DFT results

hexagonal magnesium boron nitride, W atom occupying a Mg lattice site (W_{Mg}) (3-fold site), 1 out of 24 by PBEsol => substitution energy 4.1 eV
Zr2ZnAl (space group I4/mmm) by HSE06 (remark: doubtful: it includes the strain energy of another functional's geometry) => formation energy -0.4 eV per atom
Al3IrRu2Sc3 (10-10) (space group #189), 17.6-Å-thick slab by r²SCAN => surface energy 1.7 J/m²
bismuth phosphate (1 0 0) (space group #63), 3.5-Å-thick slab by r²SCAN+D3(BJ)-ATM => electron affinity 3.9 eV
Ca2Cl2S (space group #166) by HSE06+D3 => lattice constant a 4.059 Å, lattice constant c 27.54 Å, density 2.322 g/cm³, mean distance to the nearest neighbour 2.757 Å, mean spacing of the layers 9.180 Å
HfZn8 (space group #139), neutral Zn-site vacancy (V_{Zn}) (next to 2 Hf and 10 Zn), 27-atom simulation cell by r²SCAN => mean outward shift of the defect site's first shell of neighbours -0.043 Å, largest shift of a host atom 0.141 Å
La8As4PSe3 (space group R-3m), K substituting for La (next to 3 As and 3 Se), 1 in 16 by r²SCAN+D3(BJ)-ATM+SOC => density of states within about 0.4 eV of the Fermi level 0.282 states/eV per atom
ScBiSe3 (space group P21/m) by r²SCAN => volume 28 Å³ per atom
AgInSn3 (space group #12) by HSE06 => theoretical band gap 0.0 eV
Ga2Al3P5 (space group R3m), (11-20) surface, 5.8 Å film by HSEsol => ionization energy 6.1 eV
zinc-blende CdS (space group F-43m), Si substituting for Cd, 1 in 16 by r²SCAN => lattice constant a 5.883 Å, mean distance from the doped site to its 4 nearest neighbours 2.531 Å, change in volume per atom 0.246 %
Fe6Ga (space group #166) by PBEsol => density of states within about 0.2 eV of the Fermi level 1.026 states/eV per atom, spin polarisation near the Fermi level 12.14 %, largest spin moment on one atom 2.283 μB
BaCa2Ti2H14 (space group I4/mmm) by DD-PBE0 => theoretical widest gap near the Fermi level 2.766 eV, theoretical gap between filled and empty levels 2.766 eV
AgCl2Cs (0 0 1) (space group #129), 9.7-Å-thick slab by r²SCAN => surface energy 0.1 J/m²
Co2HfSi2 (space group #139), As atom occupying a Co lattice site (As_{Co}), 1 out of 10 by r²SCAN => substitution energy 3.5 eV
ordered Ga0.5Al0.5P0.5Sb0.5 (0 1 0) (space group #8), 10.2-Å-thick slab by mBEEF => ionization energy 5.2 eV
PSU (space group #129), neutral U-site vacancy (V_{U}), 24 atoms per supercell, pure elements as reference by r²SCAN (remark: doubtful: it includes the strain energy of another functional's geometry) => formation energy 3.6 eV
IrO2 (space group Pa-3), As substituting for Ir, 1 in 16 by PET-MAD-S 1.6 (machine-learned potential) => substitution energy 0.4 eV
Hf3ScTe8 (space group #12), neutral native Sc interstitial (Sc_{i}), 24-atom simulation cell by MS-PBEl => density of states within about 0.4 eV of the Fermi level 0.257 states/eV per atom
AuIr2Zn3 (space group #10) by PET-OMAD-S (machine-learned potential) => volume 14 Å³ per atom
Fe2PdPt (space group #10), Au atom occupying a Pt lattice site (Au_{Pt}), 1 out of 8 by PBEsol => density of states within about 0.4 eV of the Fermi level 0.741 states/eV per atom, spin polarisation near the Fermi level -46.04 %, net spin moment of the cell 51.74 μB, largest spin moment on one atom 2.934 μB
C2HfIn2V3 (11-20) (space group #156), 6.1-Å-thick slab by r²SCAN => surface energy 2.1 J/m²
HfNiSi2Ti (1 0 0) (space group #119), 3.8-Å-thick slab by HSE06 => theoretical band gap 0.3 eV
HfSSe (space group P1), P substituting for Se (site 1 of 5), 1 in 10 by rVV10 => substitution energy 1.8 eV